crystal	space group	case	theory	result	experiment
V2Mn4BeAl	P4/nmm	-	r2SCAN meta-GGA	max. atomic moment 3.23 μ_B; saturation magnetic polarisation J_s 0.91 T; absolute spin polarisation at the Fermi level 15 %	-
NaCaScF6	P3	-	r2SCAN meta-GGA	compression modulus 93 GPa	-
Re2Os4Ir3Be6	I4/mmm	-	r2SCAN meta-GGA	compression modulus 288 GPa	-
BePdF6	P-1	-	r2SCAN+rVV10	compression modulus 38 GPa	-
UMo2B6	Immm	no spin	r2SCAN meta-GGA	formation energy -0.46 eV/atom	-
Sr2InOsO6	P21/c	-	r2SCAN meta-GGA	net magnetization 0.00 μB/atom	-
CoCl2	Cm	-	r2SCAN+rVV10	density ρ 3.48 g/cm³; energy above the lowest-energy combination of other phases 46 meV atom⁻¹; cohesive energy (E_coh) 3.57 eV/atom	CoCl2 (R-3m): density 3.4 g/cm³ (298 K), cohesive energy 3.42 eV per atom (heats of formation)
Cs3Sr2Cl7	I4/mmm	-	r2SCAN0	calculated VBM–CBM gap 7.33 eV	-